We ran HSE06 ΔSCF on r2SCAN geometries on a metal with a share of the trapped electrons at an O vacancy holding one H (charge -1; with two electrons trapped on metals) in a-In-Zn-O (cation ratio In:Zn = 2:1) (remark: not checked against measurements; a learned potential made the glass; without the cell's charged background, about 0.2 eV higher per unit of positive charge; most sites may ionize in a larger cell; some sites aren't minima in HSE06; most sites include a lasting rearrangement of the glass; most sites are probably less stable than at charge +1) and found that its In 3d core-level shift (CLS) averaged over 4 In sites and referenced to the mean In binding energy in the defect-free film is -0.36 eV, its min. ΔBE(In 3d) (4 In sites, vs. mean In BE of the defect-free film) is -0.51 eV and its In 3d core-level shift (CLS) from the mean In 3d BE of the defect-free film, maximum across the 4 sites that are In is -0.26 eV.
When an In atom (neighbours O at 2.09, 2.09, 2.12, 2.17 and 2.18 Å; nearest metal Zn at 3.21 Å) in amorphous oxide with a metal composition of In:Ga:Zn = 5:1:3 (defect-free, quenched sample 1) is calculated with HSE06 ΔSCF on r2SCAN geometries (remark: not checked against measurements; a learned potential made the glass), the core-electron binding energy shift ΔCEBE of In 3d from the In mean in the defect-free film is 0.12 eV.
When a metal with a share of the trapped electrons at an O vacancy (charge 0) in amorphous InGaZnO4 quenched at 3 K/ps is calculated with r2SCAN ΔSCF (remark: not checked against measurements; a learned potential made the glass; some sites may ionize in a larger cell; some sites include a lasting rearrangement of the glass), the In 3d core-level shift (CLS) averaged over 18 In sites and referenced to the mean In binding energy in the defect-free film is -0.36 eV, the min. ΔBE(In 3d) (18 In sites, vs. mean In BE of the defect-free film) is -0.81 eV, the In 3d core-level shift (CLS) from the mean In 3d BE of the defect-free film, maximum across the 18 sites that are In is 0.00 eV, the intersite spread in the chemical shift of the In 3d photoelectron binding energy (1σ, restricted to the 18 sites where that atom is In) is 0.28 eV, the mean shift in In 3d core-electron binding energy (ΔCEBE) across the 8 sites whose first coordination shell is 4 O, measured from the In average in the defect-free film is -0.30 eV and the mean shift in In 3d core-electron binding energy (ΔCEBE) across the 8 sites whose first coordination shell is 5 O, measured from the In average in the defect-free film is -0.44 eV.
We ran LAK ΔSCF on r2SCAN geometries on an In atom (neighbours O at 2.04, 2.07, 2.07 and 2.12 Å; nearest metal Zn at 3.23 Å; 2.21 Å from the defect) at an O vacancy (charge +2; the missing O was bonded to 3 In and 1 Zn; nearest metals In at 2.2 Å, In at 2.6 Å, Zn at 2.7 Å, In at 2.7 Å and In at 3.3 Å) in amorphous oxide with a metal composition of In:Ga:Zn = 2:1:1 (remark: not checked against measurements; a learned potential made the glass; includes a lasting rearrangement of the glass; without the cell's charged background, about 0.2 eV higher per unit of positive charge) and found that its core-electron binding energy shift ΔCEBE of In 3d from the In mean in the defect-free film is 0.54 eV.
We ran r2SCAN ΔSCF on a C substitutional on O adjacent to a F substitutional on O in bixbyite diindium trioxide (charge -1, atom: In with 1 C at 2.12 Å, 4 O at 2.12 to 2.32 Å and 1 F at 2.66 Å, 2.1 Å from the defect) (remark: such values missed their lab check, which had only other elements) and found that its In 3d core-level shift relative to the same site in the perfect crystal is -0.88 eV, its In 3d binding energy minus its site-averaged value in the defect-free lattice is -0.87 eV, its initial-state contribution to the In 3d core-level shift relative to the same site in the perfect crystal is -0.57 eV and its ΔEB(In 3d) due to final-state effects (vs. the same site in the pristine host) is -0.31 eV.
When an In atom (with a share of the trapped electrons; neighbours O at 2.13, 2.14 and 2.26 Å; nearest metal Zn at 2.57 Å; 2.4 Å from the defect) at interstitial H (charge -1; as a hydroxyl; nearest metals In at 2.4 Å, In at 2.5 Å, Ga at 2.6 Å, Zn at 2.7 Å and Zn at 2.8 Å) in amorphous In-Ga-Zn oxide (In:Ga:Zn = 3:1:2) is calculated with LAK ΔSCF on r2SCAN geometries (remark: not checked against measurements; a learned potential made the glass; metals trap two of the electrons, and in HSE06 such forms are almost never as stable as charge +1; without the cell's charged background, about 0.2 eV higher per unit of positive charge), the core-electron binding energy shift ΔCEBE of In 3d from the In mean in the defect-free film is -0.21 eV.
When an In atom (neighbours O at 2.07, 2.10, 2.13, 2.18 and 2.29 Å; nearest metal In at 3.13 Å; 2.34 Å from the defect) at an O vacancy (charge +2; the missing O was bonded to 4 In; nearest metals In at 1.8 Å, In at 2.3 Å, In at 2.7 Å, In at 2.7 Å and In at 3.4 Å) in amorphous In-Zn oxide (In:Zn = 1:1) is calculated with HSE06 ΔSCF on r2SCAN geometries (remark: not checked against measurements; a learned potential made the glass; the structure isn't a minimum in HSE06; includes a lasting rearrangement of the glass; without the cell's charged background, about 0.2 eV higher per unit of positive charge), the core-electron binding energy shift ΔCEBE of In 3d from the In mean in the defect-free film is -0.02 eV.